Computed values

crystal, space group, case, method, remark, result
3C-SiC, -, "Au_Si defect, 3C polytype, charge -1, spin 1, about C3v symmetry, nucleus: Si with 4 C at 1.83 to 1.89 Å, 3.16 Å from the atom with the most spin, mean of 3 alike", r2SCAN on HSE06 geometries, the ground state is unsure, net spin on the atom (in its Voronoi cell) 0.001 electrons
HfO2, Pca21, "Si on Hf's site next to a vacancy of O, charge -3, spin 1/2, on the O site with 3 Hf at a mean 2.10 Å, about C1 symmetry, nucleus: Hf with 6 O at 2.03 to 2.23 Å, 3.14 Å from the atom with the most spin", r2SCAN on HSE06 geometries, the electron may be partly the host's own, net spin on the atom (in its Voronoi cell) 0.238 electrons
c-Si, -, "S_Si–Au_Si pair, charge 0, spin 1/2, about Cs symmetry, nucleus: Si with 3 Si at 2.32 to 2.36 Å and 1 Au at 2.38 Å, 2.38 Å from the atom with the most spin, mean of 2 alike", HSE, -, net spin on the atom (in its Voronoi cell) 0.187 electrons; net s spin on the atom (in its PAW sphere) 0.013 electrons; net p spin on the atom (in its PAW sphere) 0.068 electrons; net d spin on the atom (in its PAW sphere) 0.001 electrons